Simulation summary

formula	symmetry	theory	formation energy [eV per atom]
RuCs2Br5Cl	I4mm	r2SCAN+rVV10	-1.28